Calculated properties

InGaSbBi (R3m), 4 + 4 superlattice
functional: PBEsol
average volume per atom: 33 Å³/atom

orthorhombic Sn2Si2CGe3 (Pmm2)
functional: SCAN
average volume per atom: 21 Å³/atom